First-principles data

We ran transition-state theory on r2SCAN+rVV10 on the reaction Hf(NMe2)4 → Hf(NMe2)3* + NMe2* (Hf(NMe2)4 = tetrakis(dimethylamido)hafnium) on amorphous Ta2O5 film surface with an areal OH density of 4.7/nm² (1.27 nm² supercell, gas pressure 10 Pa) (remark: this method missed its lab check on sticking probabilities; crowded by its periodic images; one patch of a glass that a learned potential made; the product can fall back, so it assumes a further step that takes 1 s; the slab has a lower form; with estimated vibrations) and found that its log10(net TOF / s⁻¹) at 150 °C, without competing reactions is -4.7, its log10(net TOF / s⁻¹) at 250 °C, without competing reactions is -4.0, its log10(net TOF / s⁻¹) at 350 °C, without competing reactions is -5.6 and its log10(net TOF / s⁻¹) at 450 °C, without competing reactions is -7.6.
We ran LAK on r2SCAN geometries on an O atom (bonded to 1 Ga and 2 Zn; 3.40 Å from the defect) at interstitial H (charge -1; as a hydroxyl; nearest metals Zn at 2.4 Å, Zn at 2.4 Å, Zn at 2.6 Å, Zn at 2.6 Å and Zn at 2.7 Å) in a-Ga-Zn-O (cation ratio Ga:Zn = 1:5) (remark: such values missed their lab check; a learned potential made the glass; metals trap two of the electrons, and in HSE06 such forms are almost never as stable as charge +1; includes a lasting rearrangement of the glass) and found that its ¹⁷O quadrupole coupling constant (C_Q) is -4.40 MHz.
We ran ωB97M-V//ωB97X-D3(BJ) on gaseous CoHCl (name: chlorohydridocobalt) (remark: not checked against measurements) and found that its vertical IP is 10.85 eV, its IE_ad (rearranged cation structure) is 8.47 eV, its vertical electron affinity is 2.07 eV, its electron affinity E(optimized neutral) − E(optimized anion) is 2.09 eV and its vertical electron detachment energy of the anion is 2.12 eV.
When the reaction MoF6 → MoF5* + F* at a full inhibitor layer of aniline (bound by aniline → C6H6N* + ½ H2; 4.5 per nm²), less one molecule per cell, on clean (100)-oriented TiN surface (1.78 nm² supercell, gas pressure 10 Pa) is calculated with transition-state theory on rev-vdW-DF2//r2SCAN+rVV10 (remark: not checked against measurements; from a constrained structure, not a true saddle; the adsorbed precursor is ionized, so this holds only at about one per cell; the rate leaves out the wait in a deeper state, so may be far too fast; the top may be a constrained point on the way into the layer; with estimated vibrations), the Arrhenius activation energy at 400 °C, relative to the adsorbed state is 0.12 eV and the log10 of the surface reaction rate constant relative to the adsorbed state, k in s⁻¹, T = 400 °C is 11.3.
When the surface step Mo(CH2CHCH2)4* + H* → Mo(CH2CHCH2)3* + CH3CHCH2* on the (110) face of molybdenum is calculated with RPBE//rev-vdW-DF2 (remark: this method puts whole depositions too far uphill), the energy change of the surface reaction, each species adsorbed on its own is -3.00 eV.
When a Pt–Sn defect pair (PtSi–SnSi) in elemental silicon-I (spin state with total moment 0 μB for defect charge 0 and 1 μB for defect charge -1) is calculated with HISS (remark: the spin is unsure), the ΔQ in the one-dimensional configuration coordinate diagram (0/-1) is 1.82 amu^½ Å and the ΔR_max between charge states 0 and -1 is 0.09 Å.
We ran r2SCAN + spin-orbit coupling + Boltzmann transport with a constant mean free path on hexagonal intermetallic LaGaBi2 [P6/mmm] (r2SCAN-relaxed structure) (remark: not checked against measurements; without dispersion, so weakly bound layers or chains may lie too far apart) and found that its orbital MR (B ⊥ I, Bλ = 100 T nm, three-axis average) is 7.6 %, its orbital MR (B ⊥ I, Bλ = 1000 T nm, three-axis average) is 150 %, its longitudinal Lorentz-force magnetoresistance Δρ/ρ_0 (three-axis mean, B × mean free path = 100 T nm) is 4.1 % and its longitudinal Lorentz-force magnetoresistance Δρ/ρ_0 (three-axis mean, B × mean free path = 1000 T nm) is 52 %.
When P21/c monoclinic Hf0.5Zr0.5O2 with 6.25% Gd and 6.25% Sc cation-site substitution and 3.12% compensating O-site vacancies (σ = 0, single SQS configuration, Hf14Zr14Gd2Sc2O62) is calculated with r2SCAN meta-GGA (remark: not checked against measurements), the pseudocubic lattice parameter, shortest axis is 5.185 Å, the length of the middle pseudocubic axis is 5.201 Å and the largest pseudocubic lattice parameter is 5.344 Å.